First-principles data

We ran r2SCAN shifted to the HSE06 gap on K3La2O6Pr [C2/m, #12] and found that its index of refraction at 589 nm for light polarized perpendicular to the ab-plane is 1.80, its refractive index nb at 589 nm is 1.90 and its a-axis refractive index at 589 nm is 1.90.
When Bi4MgTe7 [P-3m1, #164] is calculated with r2SCAN+rVV10 shifted to the HSE06 gap, the n⊥c (λ = 589 nm) is 6.53 and the refractive index nc at 589 nm is 6.36.
When AsBiCs4K2 [P-6m2, #187] is calculated with r2SCAN shifted to the HSE06 gap + spin-orbit coupling, the n⊥c (λ = 589 nm) is 1.76 and the refractive index nc at 589 nm is 2.06.
We ran r2SCAN shifted to the HSE06 gap on AgAuBr2F3 [P-1, #2] and found that its a-axis refractive index at 589 nm is 1.19, its refractive index at 589 nm at 38° to the c axis is 2.36 and its refractive index at 589 nm for light polarized at 35° to b is 3.42.
When AlVO3 [P1] is calculated with r2SCAN+U shifted to the HSE06 gap, the refractive index at 589 nm for light polarized at 31° to b is 1.91, the n(589 nm) at 8° from the a axis is 2.04 and the refractive index at 589 nm at 27° to the c axis is 2.11.
We ran r2SCAN+rVV10 shifted to the HSE06 gap on AgClO4Pb4 [P4/n, #85] and found that its n⊥c (λ = 589 nm) is 2.42 and its refractive index nc at 589 nm is 2.45.
When C8H18Cl4N2O4Pt [P2_1/c, #14] is calculated with r2SCAN+rVV10 shifted to the HSE06 gap, the n(589 nm) at 55° from the a axis is 1.72, the refractive index nb at 589 nm is 1.76 and the refractive index at 589 nm at 20° to the c axis is 1.81.
We ran r2SCAN+U shifted to the HSE06 gap on Mn2O7Ta2 [C2/m, #12] and found that its n(589 nm) at 3° from the a axis is 1.93, its refractive index at 589 nm for light polarized nearly perpendicular to the ab plane is 1.97 and its refractive index nb at 589 nm is 2.00.